Computed values

## AgPd3Sc4 in P4/mmm, tetragonal
r²SCAN results
lowest-energy plasmon: 10.96 eV

## VTaO5 in P21/c, monoclinic, conduction electrons
r2SCAN + SOC results
Seebeck coefficient S at T = 900 K and doping concentration 1e+21 cm⁻³: -89 uV/K

## IrAlPtO6 in P-31c, trigonal, 193Ir Mössbauer spectrum
r²SCAN results
Ir quadrupole splitting: 2.61 mm/s
electric field gradient (EFG) Vzz at iridium nuclei: 16.9 ×10²¹ V/m²
ηQ(Ir): 0.00

## BiK3F7 in Cm, monoclinic
r²SCAN results
dNN(Bi–F): 2.16 Å
dNN(K–F): 2.54 Å

## Fe3Ti2Si4 in Cmce, orthorhombic
r2SCAN + SOC results
orbital moment of Ti for c-axis magnetisation: 0.009 μB

## NiZnRbCl6 in C2, monoclinic
r2SCAN+U+rVV10 shifted to the HSE06 gap results
direct optical absorption coefficient α at λ = 589 nm: 14 per μm

## Ba4Mg(CN2)4F2 in P21/c, at 300 K
r²SCAN results
lattice thermal conductivity κL in the a direction: 1.5 W m⁻¹ K⁻¹
b-axis lattice thermal conductivity: 1.6 W m⁻¹ K⁻¹
κ_lat (c axis): 1.7 W m⁻¹ K⁻¹

## C12H10Br4Hg2N4 in P-1
r2SCAN+rVV10 results
electric field gradient (EFG) Vzz at mercury nuclei: -30.5 ×10²¹ V/m²
ηQ(Hg): 0.59
Hg quadrupolar coupling constant CQ (absolute value): 285 MHz
highest ν_NQR(Hg): 151 MHz